Computed values

Y₄N₂SSe₂ [No. 12] by DFT-LDA (remark: doubtful: it includes the strain energy of another functional's geometry) => formation energy -2.2 eV/atom
Rb₂AgBr₃ [No. 62], lead incorporated on the silver sublattice (PbAg), 1 of 8 replaced by optPBE-vdW => calculated widest gap near the Fermi level 2.273 eV, calculated gap between filled and empty levels 0.386 eV
In₂GaPSb₂ (100) [No. 119], film thickness 10.9 Å by DFT (PBEsol) => electron affinity 4.1 eV
Rb2CaZn2S4 [C2/m] by HSE06 hybrid DFT => density 3.405 g/cm³, mean distance to the nearest neighbour 2.617 Å, lattice constant a 15.45 Å, lattice constant b 4.015 Å, lattice constant c 7.830 Å, β of the conventional cell 109.3 °